{"compound": "amorphous In-Zn oxide (In:Zn = 1:3)", "system": "Zn atom (bonded to 4 O; 2.63 Å from the defect) at interstitial H (charge +1; as a hydroxyl; nearest metals Zn at 2.3 Å, Zn at 2.4 Å, Zn at 2.4 Å, Zn at 2.6 Å and Zn at 2.6 Å)", "method": "DFT-r2SCAN", "remark": "not checked against measurements; a learned potential made the glass; without the cell's charged background, about 0.2 eV higher per unit of positive charge; with the core hole its sign may differ", "Zn 1s binding energy shift without final-state effects, relative to the Zn average in the defect-free film [eV]": -0.10, "initial-state contribution to the Zn 1s binding energy shift, referenced to the same atom with no defect present [eV]": 0.05}